DFT results

the La-Sn compound La2Sn5 (Cmmm) (r2SCAN cell and atomic positions, with b > c > a) was studied in LAK, where its ballistic conductance per unit area across the (001) plane equals 0.308 ×10¹⁵ S/m², its ballistic conductance per unit area across the (100) plane equals 0.327 ×10¹⁵ S/m², its ballistic conductance per unit area across the (010) plane equals 0.195 ×10¹⁵ S/m², its ballistic conductance per unit area across the (110) plane equals 0.326 ×10¹⁵ S/m², its ballistic conductance per unit area across the (101) plane equals 0.304 ×10¹⁵ S/m² and its ballistic conductance per unit area across the (011) plane equals 0.307 ×10¹⁵ S/m².
Within PBEsol, the perovskite compound SrTiO3 ((111) film clamped to the lattice of CaRuO3, space group P-1, pseudocubic axes a ≤ b ≤ c) (remark: the same calculation in PBEsol on the r2SCAN+rVV10 structure missed its lab check) is found to have an ε∞,aa of 6.29, a relative permittivity at optical frequencies for E ∥ b of 6.31 and a cc component of the high-frequency dielectric tensor ε∞ of 6.29.
Within r2SCAN, an O vacancy near the interface of La-doped HfO2/SiO2 on Si(001) (0.2 Å into the amorphous HfO2 from interface 2, the first interface of SiO2 with HfO2, total charge 0, reaction: the O vacancy + H2 → 2 H on its cations) (remark: one path at one site in one model; the bonds that change differ from those named; not checked against measurements) is found to have an ETS − EIS of 0.26 eV, an activation energy of the reverse reaction of 0.64 eV and a ΔE_rxn of -0.38 eV.
Within optB88-vdW//rev-vdW-DF2, the reaction Ru(Me-amd)2(CO)2(g) + 2 H2(g) → Ru(s) + 2 CH3CHNCH3(g) + C2H2(g) + 2 CO(g) + 2 NH3(g) (Me-amd: N,N'-dimethylacetamidinate) (remark: this method missed its lab check, putting depositions too far uphill) is found to have a reaction energy without zero-point or thermal corrections of 3.83 eV, a ΔG at 200 °C with each gas at 1 bar of 0.74 eV, a ΔG at 300 °C with each gas at 1 bar of 0.10 eV and a ΔG at 400 °C with each gas at 1 bar of -0.52 eV.
a 4-layer stack of MoS2 in AbA BcB AbA BcB stacking (sites lettered from the bottom, anions in capitals, doped by two symmetric gates, carriers at 300 K, atoms held fixed) was studied in rev-vdW-DF2 (remark: not checked against measurements), where its carrier density in layer 1 from the bottom normalized to the total of 3×10¹³ holes/cm² equals 0.16, its carrier density in layer 2 from the bottom normalized to the total of 3×10¹³ holes/cm² equals 0.36, its carrier density in layer 3 from the bottom normalized to the total of 3×10¹³ holes/cm² equals 0.32, its carrier density in layer 4 from the bottom normalized to the total of 3×10¹³ holes/cm² equals 0.17, its carrier density in layer 1 from the bottom normalized to the total of 1×10¹³ holes/cm² equals 0.12 and its carrier density in layer 2 from the bottom normalized to the total of 1×10¹³ holes/cm² equals 0.41.
The reaction [C4H9O3P]H* + Hf(NMe2)4 → [C4H9O3P]Hf(NMe2)3* + HNMe2 (Hf(NMe2)4 = tetrakis(dimethylamido)hafnium) at a full inhibitor layer of butylphosphonic acid (bound by BuPO3H2 → PC4H10O3* + ½ H2; 5.6 per nm²) on bare TiN(100) (1.78 nm² cell) was studied in r2SCAN+rVV10 (remark: not checked against measurements; from a constrained structure, not a true saddle; its electronic state is in doubt), where its transition-state energy relative to the adsorbed state equals 6.51 eV.
Within r2SCAN on r2SCAN+rVV10 geometries, the reaction Si-CH3 + HCl → Si-Cl + CH4 of one molecule with one Si-CH3 bond in low-k organosilicate glass (SiCOH) with a 2:3 CH3:Si ratio (Si27C18O45H54 supercell) (single typical site: bond length 1.84 Å, Si under attack with 3 O and 1 C neighbors, departing C with 3 H and 1 Si neighbors and angles to the bond of 107°, 112° and 113°) (remark: barely checked against measurements; the glass is a bond-switching model; probably about 0.2 eV too low, to judge by coupled cluster on molecules) is found to have an E(TS) − E(free molecule) − E(empty glass) of 1.87 eV and a transition-state energy above the molecule's lowest state beside the bond of 1.64 eV.
the bromine–tungsten neutral-atom pair in isolation (pair energy minus the sum of the isolated-atom energies, lowest state found) was studied in scalar-relativistic CCSD(T) (remark: not checked against measurements; lacks spin-orbit coupling, which matters here), where its interaction potential at an internuclear distance of 1.1 Å equals 133.5 eV, its interaction potential at an internuclear distance of 1.2 Å equals 86.79 eV, its interaction potential at an internuclear distance of 1.3 Å equals 55.45 eV, its interaction potential at an internuclear distance of 1.4 Å equals 35.15 eV, its interaction potential at an internuclear distance of 1.5 Å equals 21.84 eV and its interaction potential at an internuclear distance of 1.6 Å equals 12.79 eV.
The reaction Si-Si + HF → Si-F + H-Si of one molecule with one Si-Si bond in amorphous SiOₓ with x = 1.75 (modelled as Si40O70) (at one 2.32 Å bond picked as typical, with the attacked Si bonded to 3 O and 1 Si, and the leaving Si to 2 O and 2 Si at angles of 106°, 106° and 117° to the bond) was studied in rev-vdW-DF2 on r2SCAN+rVV10 geometries (remark: barely checked against measurements; the glass is a bond-switching model; other bonds change too; probably about 0.2 eV too low, to judge by coupled cluster on molecules), where its E(TS) − E(free molecule) − E(empty glass) equals 1.86 eV and its transition-state energy above the molecule's lowest state beside the bond equals 1.76 eV.
An O atom (bonded to 1 In, 1 Ga and 2 Zn; 2.62 Å from the defect) at interstitial H (charge -1; as H on metal; nearest metals Zn at 1.6 Å, Zn at 1.7 Å, Zn at 2.9 Å, Ga at 3.2 Å and In at 3.5 Å) in amorphous indium gallium zinc oxide with an atomic ratio of In:Ga:Zn = 1:1:4 was studied in HSE06 on r2SCAN geometries (remark: such values missed their lab check; a learned potential made the glass; usually not the lowest form at this charge; includes a lasting rearrangement of the glass; the sign means little, as η is near 1), where its nuclear quadrupole coupling constant C_Q of ¹⁷O equals -2.67 MHz.
wurtzite Al0.67Sc0.33N containing 12.5 at.% indium relative to total cations (zero stress, single Al26Sc16In6N48 SQS, homogeneous polarization switching via the nonpolar h-BN-like phase) was studied in r2SCAN (remark: not checked against measurements), where its ferroelectric switching barrier equals 120.8 meV per formula unit, its energy difference between the reversed and initial states at fixed dopant positions equals 6.4 meV per formula unit and its c-axis spontaneous polarization, half the polarization change on switching equals 109.6 μC/cm2.
Within one-shot HSE06 on r2SCAN+rVV10 orbitals and geometries, a free-standing Hf0.5Zr0.5O2 slab (parent phase: non-polar orthorhombic Pbcn, orientation: (100), cation layers: 6) (Miller indices referred to a 4.9 × 5.7 × 5.2 Å cell, alternating Hf and Zr planes, 2 H2O adsorbed per 30 Å² cell on each surface) (remark: not checked against measurements) is found to have an excess energy over the bulk monoclinic (P21/c) polymorph and free H2O molecules at 0 K of 84.9 meV per cation and a total energy of the corresponding bulk phase relative to the bulk m-phase (P21/c) of 82.2 meV per cation.
Within rev-vdW-DF2, the band of the rock of CH3 bonded to O (4 modes per cell) at the reacting site after the step O-H* + Si(nPr)(OMe)3 → O-Si(nPr)(OMe)2* + MeOH on α-cristobalite SiO2(101) slab bearing 4.9 single silanols (≡Si-OH) per square nanometer of surface (1.6 nm² per periodic cell) (remark: such values missed their lab check in r2SCAN+rVV10; the product may have lower forms) is found to have an intensity-weighted centroid of the harmonic frequencies of 1166 1/cm.
a substrate-free HfO2 film 6 cation layers thick, cut parallel to the (110) plane of the monoclinic P21/c crystal (clean surface) was studied in one-shot HSE06 on r2SCAN+rVV10 orbitals and geometries (remark: not checked against measurements), where its surface energy σ (mean of both faces) equals 1.50 J/m² and its E − E(bulk monoclinic P21/c) equals 593.1 meV per cation.
interstitial H near the interface of SiO2 on Si(001) under 1.5% biaxial tension (0.4 Å into the amorphous SiO2 from interface 1, bonded to 1 Si at charge +1, bonded to 1 H at charge -1, Fermi level at the VBM of Si, against H2 molecules) was studied in HISS (remark: one site in one model; the defect moves or rebonds away from this site; not converged with the cell's size; its depth differs with its charge; not checked against measurements), where its E_f (q = -1) equals 2.29 eV.
Within DD-PBE0 on HSE06 geometries, nitrogen at the oxygen position in hexagonal lanthanum oxide (charge 0, spin 1/2, on the O site with 6 La at a mean 2.73 Å, about D3d symmetry, nucleus: O with 4 La at 2.35 to 2.44 Å, 5.05 Å from the atom with the most spin, mean of 6 alike) is found to have a ¹⁷O isotropic hyperfine coupling constant of -1.43 MHz, a ¹⁷O anisotropic HFCC A_aniso (A∥ = A_iso + 2A_aniso) of -0.85 MHz, a quadrupolar coupling constant χ of oxygen-17 of -0.51 MHz and a site spin magnetisation (Voronoi-cell integration) of 0.004 electrons.
the scandium nickel carbide ScNiC2 (P4/nmm) (DFT-r2SCAN optimised crystal structure) was studied in PBEsol + Boltzmann transport with a constant relaxation time (remark: the same calculation in r2SCAN missed its lab check on Hall coefficients for a constant mean free path; the mean Hall coefficient's sign depends on the scattering that is assumed), where its weak-field ordinary Hall coefficient at 295 K with the magnetic field along the a axis equals 0.577 ×10⁻¹⁰ m³/C, its RH (ordinary, B → 0, B ∥ c, T = 295 K, negative if electron-like) equals 0.829 ×10⁻¹⁰ m³/C and its direction-averaged initial slope dρ_H/dB of the ordinary Hall resistivity at 295 K (negative if electron-like) equals 0.661 ×10⁻¹⁰ m³/C.
the reactant-complex minimum on the gas-phase potential energy surface for SiCl3(CH2CH2CH3) + Si(OCH3)(OSiH3)3 → SiCl2(OCH3)(CH2CH2CH3) + SiCl(OSiH3)3 (singlet; second reactant: a molecular model of a methoxy group; surface modeled: silica) was studied in ωB97X-D3(BJ), where its interatomic distance R(Si-Cl) for the bond cleaved during the reaction equals 2.04 Å, its Mayer bond order for the silicon–chlorine bond that undergoes cleavage in the reaction equals 1.14, its interatomic distance R(Si-O) for the bond cleaved during the reaction equals 1.63 Å, its Mayer bond order for the silicon–oxygen bond that undergoes cleavage in the reaction equals 1.20, its r_Si–O (bond formed during the reaction) equals 3.64 Å and its Mayer bond order of the Si–O bond formed in the reaction equals 0.00.
H2O adsorbed on bare Mo(110) (coverage 0.89 per nm², intact) was studied in r2SCAN+rVV10 (remark: this method missed its lab check; at best metastable, as a reacted form is lower in r2SCAN+rVV10), where its binding energy to the surface (negative if bound) equals -0.80 eV.
Within r2SCAN+rVV10, the Co_n cluster (n = 4) adsorbed on a 1T-phase HfS2 monolayer (lowest-energy geometry found, no chemical reaction with the support) (remark: this method missed its lab check; the flat form isn't level; the reference is hcp Co, though this method puts fcc lower) is found to have an excess energy per atom relative to the bulk metal of 1.42 eV.
Within ωB97M-V//ωB97X-D3(BJ), the splitting of a free TaH5 molecule into neutral TaH4 and H fragments (remark: not checked against measurements) is found to have a 0 K bond dissociation energy of 2.63 eV.
Within HSE06 on r2SCAN+rVV10 geometries, wurtzite Ga0.75Sc0.25N with Lu on 8.33% of the cation sites (stress-free, one quasi-random Ga32Sc12Lu4N48 cell, uniform polarization reversal through the layered hexagonal structure) (remark: not checked against measurements) is found to have a ferroelectric switching barrier of 222.7 meV per formula unit.
A Zn atom (neighbours O at 1.92, 1.93, 2.13 and 2.18 Å; nearest metal Zn at 2.86 Å; 2.14 Å from the defect) at an O vacancy (charge +1; the missing O was bonded to 1 Ga and 3 Zn; nearest metals Ga at 1.8 Å, Zn at 1.9 Å, Zn at 2.1 Å, Zn at 2.6 Å and Ga at 3.1 Å) in amorphous indium gallium zinc oxide with an atomic ratio of In:Ga:Zn = 1:3:6 was studied in r2SCAN (remark: not checked against measurements; a learned potential made the glass; the isotropic part lacks core polarization; this form is never the stable one in HSE06), where its isotropic HFCC of ⁶⁷Zn equals 35.3 MHz, its ⁶⁷Zn hyperfine tensor eigenvalue closest to zero equals 33.3 MHz, its intermediate-magnitude ⁶⁷Zn A-tensor principal component equals 33.6 MHz and its ⁶⁷Zn HFC tensor principal value of greatest magnitude equals 39.1 MHz.
Within r2SCAN-D4//rev-vdW-DF2, solid Al(C5H6ClO2)3 (C5H6ClO2 has SMILES CC(=O)C(Cl)=C(C)[O-]) (molecular crystal, space group C2/c, 2 formula units per primitive cell) (remark: the same calculation in rev-vdW-DF2 missed its lab check on differences between like compounds) is found to have an electronic sublimation energy (no vibrational corrections) of 135.9 kJ/mol, a ΔH_subl at 298 K (est., static energy less 2RT) of 131.0 kJ/mol and a dispersion component (D4) of the static energy of sublimation of 89.7 kJ/mol.